rocksalt MgO, defect pair of Li at the Mg position and Ti at the Mg position, charge 0, spin 1/2, about Cs symmetry, nucleus: Mg with 6 O at 2.07 to 2.13 Å, 2.96 Å from the atom with the most spin, mean of 2 alike
functional: HSE06
quadrupole coupling eQVzz/h of ²⁵Mg: -1.29 MHz
field-gradient asymmetry η: 0.25
net spin on the atom (in its Voronoi cell): 0.002 electrons

ZrSiO$_4$ (space group I4$_1$/amd), Ag at the Si position
functional: HSE06
remark: a further charge may be stable
lowest stable charge: -3 e

wurtzite ZnO, N in an interstitial position, charge 0, spin 1/2, about Cs symmetry, nucleus: O with 1 N at 1.36 Å and 2 Zn at 1.97 Å, 1.36 Å from the atom with the most spin
functional: HSE06
principal ¹⁷O hyperfine value (smallest in size): 13.0 MHz
principal ¹⁷O hyperfine value (middle in size): 15.6 MHz
principal ¹⁷O hyperfine value (largest in size): -88.7 MHz
core-polarization part of the isotropic ¹⁷O hyperfine coupling: 26.4 MHz

a free-standing (100) film of 3 cation layers cut from α-PbO2-type (Pbcn) SnO2, indexed on a 4.7 × 5.7 × 5.2 Å cell, bare
functional: r²SCAN on r²SCAN+rVV10 geometries
remark: not checked against measurements
surface energy (mean of both faces): 1.9 J/m²
energy relative to the bulk rutile (P42/mnm) phase: 1232.7 meV per cation
energy of the crystal that it was cut from relative to the bulk rutile (P42/mnm) phase: 50.4 meV per cation
magnitude of the difference between its faces' vacuum levels: 0.00 eV

amorphous 1:3:6 indium-gallium-zinc oxide, Zn atom (bonded to 2 O and 1 H; to 3 O without the defect; 1.48 Å from the defect) at an O vacancy holding one H (charge -1; as H on metal; the missing O was bonded to 1 Ga and 3 Zn; nearest metals Zn at 1.5 Å, Ga at 1.7 Å, Zn at 2.0 Å, Zn at 2.3 Å and Ga at 3.5 Å)
functional: r2SCAN
remark: such values missed their lab check; a learned potential made the glass; metals trap two of the electrons, and in HSE06 such forms are almost never as stable as charge +1
quadrupole coupling C_Q of ⁶⁷Zn: 12.9 MHz
field-gradient asymmetry η: 0.70

transition structure for gas-phase ligand exchange, RuF5 + SiH3N(CH3)2 → Ru(N(CH3)2)F4 + SiH3F, quartet path
functional: ωB97X-D3(BJ)
Ru-F distance (breaking bond): 2.03 Å
Ru-F Mayer bond order (breaking bond): 0.41
Si-N distance (breaking bond): 2.10 Å
Si-N Mayer bond order (breaking bond): 0.50
Ru-N distance (forming bond): 2.01 Å
Ru-N Mayer bond order (forming bond): 0.73

one Pb atom on free-standing monolayer InSe with one Se vacancy in the upper face, where it lands from above
functional: r²SCAN+rVV10
remark: this method missed its lab check
height above the sheet's mid-plane: 3.65 Å

WC (space group P-6m2), free-standing 1.28 nm thick (0001) film, 9 atomic layers, both faces W-terminated, with 6.8 O atoms/nm² adsorbed in an ordered layer on the top face, 300 K, current along [1-100]
functional: PBEsol on rescaled r²SCAN geometries
remark: not checked against measurements
ballistic conductance per width (Fermi level shifted by -0.2 eV): 6.18 G₀/nm
ballistic conductance per width (Fermi level shifted by -0.1 eV): 6.21 G₀/nm
ballistic conductance per width (Fermi level shifted by +0.1 eV): 5.74 G₀/nm
ballistic conductance per width (Fermi level shifted by +0.2 eV): 5.89 G₀/nm

single Ta adatom on the Pd(100) surface
functional: RPBE
remark: the same calculation in r2SCAN+rVV10 missed its lab check on barriers; the adatom is metastable, as it's lower once it enters or rearranges the surface; the program warned about an electronic state; the slab's magnetism may be an artefact
hopping diffusion barrier in the easiest direction: 1.868 eV
barrier for exchange with a surface atom: 0.108 eV

N_O-H complex near the a-HfO$_2$/a-In$_3$GaZn$_2$O$_8$ interface, 2.6 Å from interface 1 on the amorphous In$_3$GaZn$_2$O$_8$ side
functional: HSE06
remark: one site in one model; the passivant doesn't stay bonded at the defect; this method missed its lab check
isotropic N-14 hyperfine coupling of the atom with the most spin (charge state +3): 39.6 MHz

monoclinic ZrO$_2$, defect pair of Cl at the O position and a vacant Zr site, net charge -1, at the O lattice position having 3 Zr atoms 2.05 to 2.16 Å away
functional: r2SCAN
remark: such values missed their lab check
initial-state O 1s binding-energy shift from the perfect crystal (one atom 2.0 Å from the defect's centre): 2.00 eV
initial-state O 1s binding-energy shift from the perfect crystal (one atom 2.6 Å from the defect's centre, the lower in value of 2 sorts there): -0.82 eV
initial-state O 1s binding-energy shift from the perfect crystal (one atom 2.6 Å from the defect's centre, the higher in value of 2 sorts there): -0.67 eV
initial-state O 1s binding-energy shift from the perfect crystal (one atom 2.8 Å from the defect's centre): -0.73 eV
initial-state O 1s binding-energy shift from the perfect crystal (one atom 3.1 Å from the defect's centre): -0.07 eV
initial-state O 1s binding-energy shift from the perfect crystal (one atom 3.2 Å from the defect's centre, the 4th highest in value of 4 sorts there): -0.68 eV

bare Cu(100), Mo atom (in C5MoO5; bonded to 5 C, and to 4 Cu of the surface) of reacted Mo(CO)6 (split into C5MoO5 (on Cu) and CO (on Cu)), coverage 0.99 per nm²
functional: PBEsol ΔSCF on r²SCAN+rVV10 geometries
remark: not checked against measurements; other products may be lower; less sure for a transition metal in a compound
core-level Mo 3d5/2 binding-energy shift (relative to Mo bonded to 6 C in gaseous hexacarbonylmolybdenum, after adding the adsorbate-free surface's work function): -2.19 eV

wurtzite GaN (space group P63mc), Sc on Ga's site next to a vacancy of N, charge +2, spin 1/2, about Cs symmetry, nucleus: Sc with 3 N at 2.02 to 2.05 Å, part of the defect and with the most spin
functional: r²SCAN on HSE06 geometries
remark: transition-metal guests' couplings missed their lab check
isotropic ⁴⁵Sc hyperfine coupling a: 176 MHz
axial ⁴⁵Sc hyperfine coupling b (A∥ = a + 2b): 18.5 MHz

Rh solute at the Σ5(310)[001] STGB in bcc Mo, substitutional at the most compressed Mo site, one solute per 0.78 nm²
functional: r2SCAN
remark: this method missed its lab check
segregation energy from a substitutional site in bulk Mo (negative if bound): -0.04 eV

2H-MoTe$_2$, Ag at the Mo position
functional: r²SCAN+rVV10 with HSE06 band edges
zero phonon line (hole capture at charge -1): 0.72 eV
relaxation energy (hole capture at charge -1): 0.08 eV
emission width at 300 K (hole capture at charge -1): 0.15 eV

amorphous In-Zn oxide (In:Zn = 5:1), O atom (bonded to 4 In; 3.54 Å from the defect) at an O vacancy (charge +2; the missing O was bonded to 4 In; nearest metals In at 2.4 Å, In at 2.4 Å, In at 2.6 Å, In at 2.7 Å and In at 3.6 Å)
functional: LAK on r²SCAN geometries
remark: such values missed their lab check; a learned potential made the glass
quadrupole coupling C_Q of ¹⁷O: 2.26 MHz

AlAs (space group F-43m), tensile axis ∥ [211], all other σ$_{ij}$ = 0
functional: r2SCAN
transverse strain (along [01-1], at 1% tensile strain): -0.3 %
transverse strain (along [01-1], at 2.5% tensile strain): -0.7 %
transverse strain (along [01-1], at 5% tensile strain): -1.3 %
transverse strain (along [01-1], at 7.5% tensile strain): -1.9 %
transverse strain (along [01-1], at 10% tensile strain): -2.2 %
transverse strain (along [01-1], at 12.5% tensile strain): -2.6 %

bare AlN(10-10), ordered monolayer of the alcohol C4H10O (R-OH → RO* + H*, R = butyl, H* on a surface anion)
functional: rev-vdW-DF2
remark: not checked against measurements; a small difference, which magnifies errors
reaction energy per added molecule (on going from 2.59 to 3.24 per nm², negative if favourable): -4.1 eV
reaction energy per added molecule (on going from 3.24 to 4.32 per nm², negative if favourable): -2.7 eV

the aqueous equilibrium [Cr(C2H8N2)(H2O)4]³⁺ ⇌ [Cr(C2H8N2)(OH)(H2O)3]²⁺ + H⁺, ligand, in any protonation state: ethylenediamine
functional: r²SCAN-D4/SMD//B3LYP-D4 with 12 explicit outer waters
remark: the same calculation in ωB97M-V/SMD missed its lab check; the method's mean absolute error on like measurements is 2.6 log units
pKa at 25 °C: -0.2

A-type La$_2$O$_3$, $\mathrm{B_{i}}$ diffusion, path: the lowest for long-range travel within one plane, charge -1
functional: HSE06
remark: a change of spin could lower the barrier; a rival form or path lies close; the supercell may bias an open shell's anisotropy; not checked against measurements
lowest principal value of the saddle's elastic dipole less the ground state's orientation average (positive if it expands the crystal): -12.2 eV
middle principal value of the saddle's elastic dipole less the ground state's orientation average (positive if it expands the crystal): -7.9 eV
highest principal value of the saddle's elastic dipole less the ground state's orientation average (positive if it expands the crystal): -3.2 eV

Ti$_2$N (space group P4$_2$/mnm), boron trapped by the nitrogen vacancy, B with 6 Ti neighbors, incl. vacancy formation, μ_B from α-B, μ_N from elemental N
functional: r²SCAN+rVV10 on rescaled r²SCAN geometries
remark: not checked against measurements
solution energy (without zero-point energy): 3.30 eV

amorphous 2:1:3 indium-gallium-zinc oxide, O atom (bonded to 3 In and 1 Zn; 3.48 Å from the defect) at interstitial H (charge +1; as a hydroxyl; nearest metals Zn at 2.4 Å, In at 2.5 Å, Zn at 2.7 Å, In at 2.7 Å and Ga at 3.0 Å)
functional: r2SCAN
remark: not checked against measurements; a learned potential made the glass; includes a lasting rearrangement of the glass; without the cell's charged background, about 0.2 eV higher per unit of positive charge; with the core hole its sign may differ
initial-state O 1s binding-energy shift (relative to its element's mean in the defect-free film): 0.24 eV
initial-state O 1s binding-energy shift (relative to the same atom without the defect): 0.17 eV

dissociation of adsorbed CH$_2$CH$_2$N(CH$_2$)CH$_2$ into CH$_2$CHN(CH$_2$)CH$_2$* and H* on Al-terminated Ni$_2$Al$_3$(10-11)
functional: rev-vdW-DF2
C-H distance in the transition state (breaking bond): 1.62 Å
magnitude of the transition state's imaginary frequency (rigid slab): 648 cm-1
net Bader charge on the adsorbate in the transition state: -2.10 e
zero-point correction to the forward barrier: -0.15 eV

Mo-on-Si substitution near the interface between an amorphous SiO$_2$ overlayer and a MoS$_2$ monolayer, a-SiO$_2$ side, 3.1 Å from interface 2, site with 4 O nearest neighbors
functional: HSE06+D3(BJ)
remark: one site in one model; this method missed its lab check
isotropic Mo-95 hyperfine coupling of the atom with the most spin (charge state +1): 95.3 MHz

gas-phase ligand-exchange reaction NbI$_5$ + Al(C$_2$H$_5$)$_3$ → Nb(C$_2$H$_5$)I$_4$ + Al(C$_2$H$_5$)$_2$I
functional: PBE0-D3(BJ)//ωB97X-D3(BJ)
remark: not checked against measurements
reaction enthalpy at 298 K: -53.4 kJ/mol

stibnite Sb$_2$S$_3$ (space group Pnma), Al in an interstitial position
functional: HSE06
remark: a lower state may be missing; this method missed its lab check
transition level above valence band (+3/+1): 1.01 eV
transition level below conduction band (+3/+1): 0.83 eV

extra Ni atom in borophosphosilicate glass at a 3:2:14 ratio of B to P to Si, q = +1, ensemble mean over amorphous models, lowest-energy site in each
functional: r2SCAN
remark: the glass is a bond-switching model
Bader charge of Ni: 0.79 e
net spin moment: 1 μB

β-Si$_3$N$_4$ (0001) facet functionalized with OH at 6.0/nm² and NH at 6.0/nm², N atom (in C16H40N4Ta, which has no bond to the surface; bonded to H, 2 C and Ta; donating an H bond to O) of reacted Ta(NtBu)(NEt2)3 (turned into C16H40N4Ta (with H from the slab, with no bond to the surface)), coverage 0.67 × 10¹⁴ cm⁻²
functional: r²SCAN ΔSCF on r²SCAN+rVV10 geometries
remark: its lab check passed, but had no case like this; the surface is metastable, as it has a lower form; other products may be lower
core-level N 1s binding energy (from the vacuum level of the adsorbate-free surface, calibrated to one measured line): 405.25 eV
core-level N 1s binding-energy shift (relative to the substrate's own line): 2.43 eV
initial-state part of the N 1s shift (relative to the substrate's own line): 2.00 eV
final-state (screening) part of the N 1s shift (relative to the substrate's own line): 0.43 eV

Si-I, defect pair of substitutional Ga and Cr in an interstitial position, charge 0, spin 5/2, about C3v symmetry, nucleus: Si with 4 Si at 2.35 to 2.42 Å and 1 Cr at 2.76 Å, 2.76 Å from the atom with the most spin, mean of 3 alike
functional: DD-PBE0 on HSE06 geometries
remark: the isotropic part lacks core polarization
isotropic ²⁹Si hyperfine coupling a: 2.20 MHz
axial ²⁹Si hyperfine coupling b (A∥ = a + 2b): -1.46 MHz

amorphous Ga2O3, O atom (bonded to 3 Ga; 3.24 Å from the defect) at an O vacancy (charge 0; the missing O was bonded to 3 Ga; nearest metals Ga at 1.4 Å, Ga at 1.5 Å, Ga at 2.8 Å, Ga at 3.2 Å and Ga at 3.3 Å)
functional: LAK on r²SCAN geometries
remark: such values missed their lab check; a learned potential made the glass
quadrupole coupling C_Q of ¹⁷O: 6.36 MHz

amorphous In-Zn mixed oxide with a molar In-to-Zn ratio of 1:2, O atom (bonded to 1 In and 3 Zn; 2.79 Å from the defect) at an O vacancy (charge +2; the missing O was bonded to 1 In and 3 Zn; nearest metals Zn at 1.6 Å, Zn at 2.2 Å, Zn at 2.2 Å, In at 3.2 Å and In at 3.3 Å)
functional: HSE06 on r²SCAN geometries
remark: such values missed their lab check; a learned potential made the glass; includes a lasting rearrangement of the glass
quadrupole coupling C_Q of ¹⁷O: -2.58 MHz

the reaction Si3H8* → SiH3SiH2SiH2* + H* on Co/Si-terminated CoSi(100) precovered with 1.9 (EtCp) per nm², 1.56 nm² cell
functional: harmonic transition-state theory on RPBE//rev-vdW-DF2
remark: the barrier may be too low, as DFT didn't follow the whole path
log10 of the backward rate constant in s⁻¹ (300 °C, per site at unit coverages): 8.1
log10 of the reaction probability per collision from the gas (300 °C, if the layer doesn't block it): 0.0